1. gaseous ZnEt(iPr), name: ethyl(isopropyl)zinc: binary-encounter-Bethe (BEB) theory on G0W0 levels//ωB97X-D3(BJ) (remark: not checked against measurements) total cross section for ionization by electron impact at 10 eV 0.266 Å², total cross section for ionization by electron impact at 12 eV 0.832 Å², total cross section for ionization by electron impact at 15 eV 2.76 Å², total cross section for ionization by electron impact at 20 eV 6.80 Å², total cross section for ionization by electron impact at 30 eV 12.6 Å², total cross section for ionization by electron impact at 50 eV 17.3 Å²
2. gaseous COI2, name: diiodooxocarbon: binary-encounter-Bethe (BEB) theory on G0W0 levels//ωB97X-D3(BJ) (remark: not checked against measurements) total cross section for ionization by electron impact at 10 eV 0.0232 Å², total cross section for ionization by electron impact at 12 eV 1.24 Å², total cross section for ionization by electron impact at 15 eV 3.49 Å², total cross section for ionization by electron impact at 20 eV 6.68 Å², total cross section for ionization by electron impact at 30 eV 10.7 Å², total cross section for ionization by electron impact at 50 eV 13.3 Å²